DFT (LDA) predicts that the (0001) face of alpha-quartz SiO₂ [#154] (7.3-Å-thick slab) has an ionization energy of 8.51 eV. In the lab, SiO2 (amorphous) shows an ionisation energy of 9.4 eV. PBE+D3 predicts that the (010) face of Hg₃O₂Cl₂ [#14] (10.6-Å-thick slab) (remark: doubtful: the cells may differ in a second way, such as a distortion that only some of them made, so their differences needn't come from the stated change) has an ionization energy of 6.89 eV. HSE06@PBE gives the (112̄0) face of Al₂GaPAs₂ [#156] (7.9-Å-thick slab) an ionization energy of 5.75 eV. hybrid DFT (HSE06) predicts that the (111) face of cubic BaF₂ (10.9-Å-thick slab) has an ionization energy of 8.78 eV. DFT (LDA) predicts that the (112̄0) face of ordered Sn₀.₂₅Ge₀.₇₅ [#160] (4.2 Å layer with hydrogen surface passivation) has an ionization energy of 4.97 eV. rev-vdW-DF2 gives a 2D form of BP [#187] (2-layer slab) (remark: doubtful) an ionization energy of 5.36 eV. PBEsol+D3 predicts that the (101̄0) face of wurtzite SiC (10.7 Å layer with hydrogen surface passivation) has an ionization energy of 4.93 eV. DFT (PBEsol) predicts that the (112̄0) face of Si₃CGe₂ [#156] (3.6-Å-thick slab) has an ionization energy of 4.94 eV.